First-principles data

gas-phase reaction Si(NMe2)3(OSiH3) → Si(NMe2)2(OSiH3) + NMe2 / PBE0-D3(BJ) / initial-state Si-N bond length for the ligand that is lost: 1.712 Å / cumulative Wiberg-Mayer bond order of the leaving ligand to the remaining fragment: 0.82 / relaxed force constant of the breaking bond: 431 N/m / total Bader charge of the departing ligand in the reactant complex: -0.78 e / vertical bond dissociation energy, electronic energy only: 422 kJ mol⁻¹
gas-phase reaction SiCl3(NCO) → SiCl3 + NCO / PBE0-D3(BJ) / initial-state Si-N bond length for the ligand that is lost: 1.680 Å / cumulative Wiberg-Mayer bond order of the leaving ligand to the remaining fragment: 0.78 / relaxed force constant of the breaking bond: 408 N/m / total Bader charge of the departing ligand in the reactant complex: -0.81 e / vertical bond dissociation energy, electronic energy only: 493 kJ mol⁻¹